Si(100)-(2×1), with one F on each dimer atom, Si atom (in C6H16NSi; bonded to 2 H and N, and to F of the surface) of reacted SiH3(NiPr2) (split into C6H16FNSi (with F from the slab, with no bond to the surface) and H (on Si)), coverage 0.85 per nm²; PBEsol ΔSCF on r2SCAN+rVV10 geometries (remark: not checked against measurements; other products may be lower); Si 2p3/2 core-level shift with respect to gaseous SiH3(NiPr2) (its Si bound to 3 H and N) 0.57 eV
bare Cu2O(111), Si atom (bonded to 3 C and Cl) of intact adsorbed SiMe3Cl, coverage 0.81 per nm²; HSE06 ΔSCF on r2SCAN+rVV10 geometries (remark: not checked against measurements; another termination may be more stable; the surface is metastable, as it has a lower form; includes a rearrangement of the slab; at best metastable, as a reacted form is lower; less sure, as electrons probably drifted into a level that the hole pulls down); core-level shift (CLS) of Si 2p3/2 relative to the Si atom with 3 C and one Cl as nearest neighbors in the free Me3SiCl molecule 0.12 eV
InGaZnO4 (amorphous, 6.9 surface OH per nm²), Si atom (in C8H23N2Si; bonded to 2 H and 2 N, and to O of the surface) of reacted SiH2(NEt2)2 (turned into C8H23N2Si (with H from the slab, on Ga and O)), coverage 0.43 per nm²; HSE06 ΔSCF on r2SCAN+rVV10 geometries (remark: not checked against measurements; one small patch, and a learned potential made the glass; the surface is metastable, as it has a lower form; other products may be lower); Si 2p3/2 CLS relative to gas-phase SiH2(NEt2)2 reference (Si bonded to 2 H and 2 N) 0.04 eV
clean rutile SnO2(110) surface, Si atom (in C3H9Si; bonded to 3 C, and to O of the surface) of reacted SiMe3Cl (split into C3H9Si (on O) and Cl (on Sn)), coverage 0.78 per nm²; r2SCAN ΔSCF on r2SCAN+rVV10 geometries (remark: not checked against measurements; other products may be lower); core-level shift (CLS) of Si 2p3/2 relative to the Si atom with 3 C and one Cl as nearest neighbors in the free Me3SiCl molecule -0.26 eV; initial-state contribution to the Si 2p3/2 core-level binding-energy shift relative to Si bonded to 3 C and Cl in gaseous SiMe3Cl 0.76 eV; final-state (screening) part of the Si 2p3/2 shift relative to Si bonded to 3 C and Cl in gaseous SiMe3Cl -1.02 eV
hydroxylated wurtzite ZnO(0001) (5.6 bridging OH/nm²), Si atom (in Cl5Si2; bonded to 2 Cl and Si, and to O of the surface) of reacted Si2Cl6 (split into Cl5Si2 (on O) and Cl (on Zn)), coverage 0.92 per nm²; r2SCAN ΔSCF on r2SCAN+rVV10 geometries (remark: not checked against measurements; the slab has an unscreened polarization field; other products may be lower); Si 2p3/2 core-level shift with respect to Si bound to 3 Cl and another Si in gaseous Si2Cl6 -3.50 eV; Si 2p3/2 BE shift due to initial-state effects (ref. Si bound to 3 Cl and Si in Si2Cl6 vapour) -2.57 eV; ΔBE_final-state(Si 2p3/2) vs. Si bonded to 3 Cl and Si in Si2Cl6(g) -0.93 eV
fluorinated (001) surface of monoclinic HfO2 with a bridging F coverage of 7.6 nm⁻², Si atom (bonded to 3 H and Si; 2.7 Å above the adsorbate-free surface's top heavy atom) of intact adsorbed Si2H6, coverage 0.95 per nm²; PBEsol ΔSCF on r2SCAN+rVV10 geometries (remark: not checked against measurements; one of several forms of this termination; the surface is metastable, as it has a lower form); Si 2p3/2 core-level shift with respect to Si bound to 3 H and another Si in gaseous Si2H6 -0.61 eV
bare (-111) surface of monoclinic ZrO2, Si atom (bonded to 2 H and 2 N, and to O of the surface) of intact adsorbed SiH2(NHtBu)2, coverage 0.75 per nm²; HSE06 ΔSCF on r2SCAN+rVV10 geometries (remark: not checked against measurements); core-level Si 2p3/2 binding-energy shift (relative to Si bonded to 2 H and 2 N in gaseous SiH2(NHtBu)2) 0.34 eV
clean Cu(111), Si atom (in H3OSi; bonded to 2 H and O, and to 3 Cu of the surface) of reacted SiH3(OH) (split into H3OSi (on Cu) and H (on Cu)), coverage 1.14 per nm²; PBEsol ΔSCF on r2SCAN+rVV10 geometries (remark: not checked against measurements; other products may be lower); ΔBE(Si 2p3/2) vs. Si bonded to 3 H and O in SiH3(OH)(g) (adsorbate-free surface work function added) -2.53 eV
β-Si3N4(0001) with 6.0 NH2 and 6.0 NH per nm², Si atom (in a molecule with no bond to the surface; bonded to H and 3 N) of intact adsorbed SiH(NMe2)3, coverage 0.67 per nm²; r2SCAN ΔSCF on r2SCAN+rVV10 geometries (remark: not checked against measurements); Si 2p3/2 binding energy shift referenced to Si bonded to H and 3 N in gaseous SiH(NMe2)3 -0.43 eV; initial-state part of the Si 2p3/2 shift (relative to Si bonded to H and 3 N in gaseous SiH(NMe2)3) 0.32 eV; final-state (screening) part of the Si 2p3/2 shift (relative to Si bonded to H and 3 N in gaseous SiH(NMe2)3) -0.75 eV
bixbyite Y2O3 exposing an adsorbate-free (111) plane, Si atom (in C3H9Si; bonded to 3 C, and to O of the surface) of reacted SiMe3Cl (split into C3H9Si (on O and Y) and Cl (on Y)), coverage 0.52 per nm²; r2SCAN ΔSCF on r2SCAN+rVV10 geometries (remark: not checked against measurements; other products may be lower); core-level shift (CLS) of Si 2p3/2 relative to the Si atom with 3 C and one Cl as nearest neighbors in the free Me3SiCl molecule -1.21 eV; initial-state contribution to the Si 2p3/2 core-level binding-energy shift relative to Si bonded to 3 C and Cl in gaseous SiMe3Cl -0.30 eV; final-state (screening) part of the Si 2p3/2 shift relative to Si bonded to 3 C and Cl in gaseous SiMe3Cl -0.91 eV
Cl-terminated Si0.5Ge0.5(100)-(2×1) (one Cl per dimer atom), Si atom (in C6H16NSi; bonded to 2 H and N, and to Cl of the surface) of reacted SiH3(NiPr2) (split into C6H16ClNSi (with Cl from the slab, with no bond to the surface) and H (on Ge)), coverage 0.82 per nm²; PBEsol ΔSCF on r2SCAN+rVV10 geometries (remark: not checked against measurements; one random arrangement of the alloy; other products may be lower); Si 2p3/2 core-level shift with respect to gaseous SiH3(NiPr2) (its Si bound to 3 H and N) -0.13 eV
SiO2 (amorphous, 4.1 surface OH per nm²), Si atom (in C3H9OSi; bonded to H, O and C, and to O of the surface) of the adsorbed product of the step O-H* + SiHMe(OEt)2 → O-SiHMe(OEt)* + EtOH, coverage 0.69 per nm²; PBEsol ΔSCF on r2SCAN+rVV10 geometries (remark: not checked against measurements; one small patch, and a learned potential made the glass; the surface is metastable, as it has a lower form; the product may have lower forms); core-level Si 2p3/2 binding-energy shift (relative to Si bonded to H, 2 O and C in gaseous SiHMe(OEt)2) 0.49 eV
bare hexagonal La2O3(0001), Si atom (in SiH3; bonded to 3 H, and to 2 La of the surface) of reacted Si2H6 (split into SiH3 (on O) and SiH3 (on La)), coverage 0.83 per nm²; r2SCAN ΔSCF on r2SCAN+rVV10 geometries (remark: not checked against measurements; other products may be lower; a little less sure, as it converged slowly); Si 2p3/2 core-level shift with respect to Si bound to 3 H and another Si in gaseous Si2H6 -2.86 eV; ΔBE_final-state(Si 2p3/2) vs. Si bonded to 3 H and Si in Si2H6(g) -1.63 eV
clean Ir(111), Si atom (bonded to 4 Br, and to Ir of the surface) of intact adsorbed SiBr4, coverage 0.98 per nm²; r2SCAN ΔSCF on r2SCAN+rVV10 geometries (remark: not checked against measurements; at best metastable, as a reacted form is lower); Si 2p3/2 BE shift from Si with 4 bonded Br neighbors in SiBr4 vapor (WF of the adsorbate-free surface added) -2.97 eV; silicon 2p3/2 chemical shift (initial-state part, relative to silicon bonded to 4 Br in SiBr4 vapour, after adding the work function of the surface without adsorbates) -0.14 eV; final-state (FS) term of the Si 2p3/2 CLS (ref. Si bound to 4 Br in SiBr4 gas, adsorbate-free surface WF added) -2.83 eV
Ru(0001) slab with H adatoms in threefold fcc sites at full monolayer coverage, Si atom (in C8H23N2Si; bonded to 2 H and 2 N, and to 2 Ru of the surface) of reacted SiH2(NEt2)2 (turned into C8H23N2Si (with H from the slab, on Ru)), coverage 0.63 per nm²; RPBE ΔSCF on r2SCAN+rVV10 geometries (remark: not checked against measurements; other products may be lower); core-level Si 2p3/2 binding-energy shift (relative to Si bonded to 2 H and 2 N in gaseous SiH2(NEt2)2, after adding the adsorbate-free surface's work function) -0.10 eV
GaAs(110) (clean surface), Si atom (in Cl5Si2; bonded to 2 Cl and Si, and to As of the surface) of reacted Si2Cl6 (split into Cl5Si2 (on As) and Cl (on Ga)), coverage 0.74 per nm²; r2SCAN ΔSCF on r2SCAN+rVV10 geometries (remark: not checked against measurements; other products may be lower); Si 2p3/2 core-level shift with respect to Si bound to 3 Cl and another Si in gaseous Si2Cl6 -2.17 eV; Si 2p3/2 BE shift due to initial-state effects (ref. Si bound to 3 Cl and Si in Si2Cl6 vapour) -0.21 eV; ΔBE_final-state(Si 2p3/2) vs. Si bonded to 3 Cl and Si in Si2Cl6(g) -1.96 eV
bare anatase TiO2(101), Si atom (bonded to N and 3 C) of intact adsorbed SiMe3(NMe2), coverage 0.86 per nm²; PBEsol ΔSCF on r2SCAN+rVV10 geometries (remark: not checked against measurements); Si 2p3/2 core-electron binding energy shift (ΔCEBE) from Si attached to N and 3 C in an isolated Me3SiNMe2 molecule 0.22 eV
In0.5Ga0.5As(110) (clean surface), Si atom (in H2ISi; bonded to 2 H and I, and to As of the surface) of reacted SiH2I2 (split into H2ISi (on As) and I (on In)), coverage 0.69 per nm²; PBEsol ΔSCF on r2SCAN+rVV10 geometries (remark: not checked against measurements; the alloy is an ordered stand-in; other products may be lower); ΔBE(Si 2p3/2) vs. Si bonded to 2 H and 2 I in SiH2I2(g) -2.10 eV
bare β-Ga2O3(010), Si atom (in C4H12N2Si; bonded to 2 N, and to 2 O of the surface) of reacted SiH(NMe2)3 (split into C4H12N2Si (on Ga and O), H (on Ga) and C2H6N (on Ga)), coverage 0.73 per nm²; r2SCAN ΔSCF on r2SCAN+rVV10 geometries (remark: not checked against measurements; the surface is metastable, as it has a lower form; other products may be lower); Si 2p3/2 binding energy shift referenced to Si bonded to H and 3 N in gaseous SiH(NMe2)3 1.94 eV; initial-state part of the Si 2p3/2 shift (relative to Si bonded to H and 3 N in gaseous SiH(NMe2)3) 2.96 eV; final-state (screening) part of the Si 2p3/2 shift (relative to Si bonded to H and 3 N in gaseous SiH(NMe2)3) -1.02 eV
TiN(100) (clean surface), Si atom (in SiH3; bonded to 3 H, and to N of the surface) of reacted SiH3Cl (split into SiH3 (on N and Ti) and Cl (on Ti)), coverage 0.86 per nm²; RPBE ΔSCF on r2SCAN+rVV10 geometries (remark: not checked against measurements; other products may be lower); ΔBE(Si 2p3/2) vs. Si bonded to 3 H and Cl in SiH3Cl(g) (adsorbate-free surface work function added) -3.76 eV
bare zinc-blende ZnS(110), Si atom (bonded to 3 C and Cl) of intact adsorbed SiMe3Cl, coverage 0.82 per nm²; HSE06 ΔSCF on r2SCAN+rVV10 geometries (remark: not checked against measurements); core-level shift (CLS) of Si 2p3/2 relative to the Si atom with 3 C and one Cl as nearest neighbors in the free Me3SiCl molecule 0.00 eV